Calculated properties

Q: What does PBEsol give for BaSrHf2O6 (P4/mmm)?
A: The calculated band gap is 3.58 eV.